K2Ba2GaBO6 (space group Cm) by PBEsol+D3(BJ) (remark: doubtful: it includes the strain energy of another functional's geometry) -> energy of mixing from KBaBO3 and KBaGaO3 in the C2/m structure 34.91 meV/atom